Computed values

Task: estimate the r²SCAN+rVV10 result for tetragonal SrSnO3.
Answer: calculated density 6.43 g/cc, decomposition energy (negative if stable) 6 meV/atom and crystal binding energy relative to isolated atoms 5.35 eV atom⁻¹
Experiment gives SrSnO3 (perovskite, Pnma) a density of 6.434 g/cm³ (from unit-cell volume).

Task: estimate the r2SCAN result for rock salt NbC.
Answer: calculated density 7.74 g/cc, decomposition energy (negative if stable) 8 meV/atom, crystal binding energy relative to isolated atoms 7.65 eV atom⁻¹ and electronic density of states at the Fermi level N(EF) 0.35 per eV per atom
Measurements on NbC (Fm-3m) find a density of 7.78 g/cm³ (B1 (rock salt)) and a cohesive energy of 8.31 eV per atom (NaCl type).

Task: estimate the r2SCAN result for Ba2Ta2O7 (space group Cmcm).
Answer: calculated density 7.64 g/cc, decomposition energy (negative if stable) 14 meV/atom and crystal binding energy relative to isolated atoms 6.92 eV atom⁻¹

Task: estimate the r²SCANh result for Ag7Cd4CrSi4S16 (space group P1).
Answer: calculated density 4.41 g/cc and decomposition energy (negative if stable) 47 meV/atom

Q: What does r2SCAN give for HfTi2O6 (space group Pbcn, #60)?
A: The calculated density is 6.55 g/cc, the decomposition energy (negative if stable) is 9 meV/atom and the crystal binding energy relative to isolated atoms is 7.12 eV atom⁻¹.

Q: What does r2SCAN give for TaV2C (space group Cm)?
A: The calculated density is 9.52 g/cc, the decomposition energy (negative if stable) is 183 meV/atom, the crystal binding energy relative to isolated atoms is 6.54 eV atom⁻¹ and the electronic density of states at the Fermi level N(EF) is 0.62 per eV per atom.

Task: estimate the r2SCAN result for La3Sn (space group Pm-3m, #221).
Answer: calculated density 6.91 g/cc, decomposition energy (negative if stable) -2 meV/atom, crystal binding energy relative to isolated atoms 4.32 eV atom⁻¹ and electronic density of states at the Fermi level N(EF) 1.24 per eV per atom

Q: What does r²SCAN+rVV10 give for K3SbTe3 (space group P213, #198)?
A: The calculated density is 3.77 g/cc, the decomposition energy (negative if stable) is -56 meV/atom and the crystal binding energy relative to isolated atoms is 2.79 eV atom⁻¹.

Q: What does r²SCAN+rVV10 give for Ga2GeS (space group I-42d, #122)?
A: The calculated density is 4.65 g/cc, the decomposition energy (negative if stable) is 14 meV/atom and the crystal binding energy relative to isolated atoms is 3.67 eV atom⁻¹.

Q: What does r2SCAN give for Hf4NbN5 (space group I4/m, #87)?
A: The calculated density is 12.74 g/cc, the decomposition energy (negative if stable) is 47 meV/atom, the crystal binding energy relative to isolated atoms is 7.38 eV atom⁻¹ and the electronic density of states at the Fermi level N(EF) is 0.23 per eV per atom.

Q: What does r²SCAN+rVV10 give for Bi3GeS6 (space group R-3, #148)?
A: The calculated density is 5.79 g/cc, the decomposition energy (negative if stable) is 103 meV/atom and the crystal binding energy relative to isolated atoms is 3.32 eV atom⁻¹.

Q: What does rev-vdW-DF2 give for PbSi23Se48 (space group C2, #5)?
A: The calculated density is 3.83 g/cc and the decomposition energy (negative if stable) is 40 meV/atom.